When a Zn atom (neighbours O at 1.93, 1.99 and 2.09 Å; H at 1.68 Å; nearest metal Ga at 3.09 Å; 1.68 Å from the defect) at interstitial H (charge -1; as H on metal; nearest metals Zn at 1.7 Å, Ga at 1.7 Å, Zn at 2.7 Å, Ga at 3.2 Å and Ga at 3.2 Å) in a-InGaZnO4 is calculated with HSE06 ΔSCF on r2SCAN geometries (remark: not checked against measurements; a learned potential made the glass; usually not the lowest form at this charge; without the cell's charged background, about 0.2 eV higher per unit of positive charge), the E_B(Zn 2p) − ⟨E_B(Zn 2p, defect-free film)⟩ is 0.00 eV. When S at the O position in o-hafnium oxide (Pca21) (on the 4a site with 3 Hf + 1 O neighbours at a mean 2.21 Å) is calculated with G0W0@r2SCAN + r2SCAN relaxation energies (remark: the host's gap may be too narrow; the carriers probably lie mostly on the host's atoms; not converged with the cell's size; not checked against measurements), the (+2/0) transition level above the valence band is 1.97 eV. We ran DFT (r2SCAN) on the C–C complex (C_i–C_Si) in diamond cubic silicon (charge 0, D2d symmetry, local vibrational mode: the 3rd highest of 3) (remark: the ground state's spin is unsure) and found that its fraction of the mode's kinetic energy on one of the two C atoms of the defect is 0.26, its mode kinetic energy fraction on the second of the defect's two C atoms is 0.26, its mode KE fraction on one Si at 1.90 Å from defect C (max. of 4 values) is 0.11, its 2nd highest kinetic energy distribution (KED) fraction among the 4 silicon atoms 1.90 Å from the defect's carbon is 0.11, its kinetic energy fraction of the mode localised on the 3rd largest contributor of the 4 Si neighbours at 1.90 Å from the defect C is 0.10 and its kinetic energy fraction of the mode localized on the 4th largest contributor of the 4 Si neighbors at 1.90 Å from the defect C is 0.10. We ran DFT (r2SCAN) on an O atom (bonded to 3 Zn; 3.92 Å from the defect) at interstitial H (charge +1; as a hydroxyl; nearest metals Ga at 2.4 Å, Zn at 2.6 Å, Zn at 2.7 Å, Zn at 2.8 Å and Ga at 3.2 Å) in amorphous In-Ga-Zn oxide (In:Ga:Zn = 1:3:6) (remark: not checked against measurements; a learned potential made the glass; without the cell's charged background, about 0.2 eV higher per unit of positive charge; with the core hole its sign may differ) and found that its initial-state O 1s binding energy relative to the average for oxygen in the defect-free film is -0.23 eV and its initial-state O 1s core-level binding energy shift relative to the same atom in the defect-free structure is 0.26 eV. We ran RPBE-D3//r2SCAN+rVV10 on BF3-adsorbed hydroxylated anatase TiO2 (001) surface, 4.7 terminal OH groups/nm² (coverage 0.78 per nm², intact) (remark: not checked against measurements; the real surface's reconstruction is left out) and found that its adsorption energy E_ads (negative = exothermic) is -0.69 eV. When an O atom (bonded to 2 In and 1 Zn; 3.95 Å from the defect) at interstitial H (charge +1; as a hydroxyl; nearest metals In at 2.5 Å, In at 2.7 Å, In at 2.8 Å, Zn at 2.8 Å and In at 2.9 Å) in amorphous In-Ga-Zn oxide (In:Ga:Zn = 2:1:2) is calculated with LAK on r2SCAN geometries (remark: such values missed their lab check; a learned potential made the glass; includes a lasting rearrangement of the glass; the sign means little, as η is near 1), the ¹⁷O NMR quadrupolar coupling parameter C_Q is -5.34 MHz. When the reaction Si(nPr)(OMe)3 → Si(nPr)(OMe)2* + OMe* (Si(nPr)(OMe)3 = trimethoxy(propyl)silane) on bare (110) face of molybdenum (1.12 nm² cell) is calculated with r2SCAN+rVV10 (remark: this method missed its lab check on barriers; a lower path may exist), the transition-state energy relative to the separated reactants is -2.22 eV and the largest barrier from a minimum on the path itself is 0.04 eV. When a pair of neutral Rb and Lu atoms in vacuum (lowest electronic state found, classical scattering by the repulsive part of the potential, by centre-of-mass energy) is calculated with scalar-relativistic ωB97M-V (remark: not checked against measurements), the elastic momentum-transfer cross section Q_m at 100 eV is 5.17 Å², the elastic momentum-transfer cross section Q_m at 300 eV is 3.21 Å², the elastic momentum-transfer cross section Q_m at 1000 eV is 1.78 Å² and the elastic momentum-transfer cross section Q_m at 3000 eV is 0.989 Å².